CHNH₂* → CNH₂* + H* on Ru(0001) by RPBE//rev-vdW-DF2 (remark: not checked against measurements) => reaction energy (each species adsorbed separately) -0.55 eV